DD-RSH-CAM gives substitutional calcium on the indium site in rhombohedral ZnInGaO4 (R3m) (remark: a lower state may be missing; the carriers may be the host's own; a charge may not be stable; the host's gap may be too wide; this method missed its lab check) a transition level above valence band (+1/0) of 1.21 eV and a transition level below conduction band (+1/0) of 3.26 eV.